[RPBE-D3(0) on r2SCAN+rVV10 geometries] single H2 molecule on free-standing 1H-MoSe2 monolayer with one V_Se in the upper Se layer (remark: r2SCAN+rVV10 missed its lab check on the few such cases measured; one such state, which may not be the lowest): energy relative to the free gas (dissociated and chemisorbed) = 0.202 eV
[rev-vdW-DF2 on r2SCAN+rVV10 geometries] one H2 molecule on free-standing monolayer 1H-MoS2 with a vacancy of one Mo and three of its S neighbours (cut from the upper face) (remark: r2SCAN+rVV10 missed its lab check on the few such cases measured; the defect has reconstructed, with an atom moved to another site; one such state, which may not be the lowest): energy relative to the free gas (chemisorbed) = 0.235 eV